First-principles data

interstitial F at the (211) twin boundary in θ-CuAl2, ground-state interstitial site, Γ = 1/0.74 atoms/nm²
functional: r2SCAN
remark: not checked against measurements
segregation energy from an interstitial site in bulk CuAl2 (negative if bound): -0.47 eV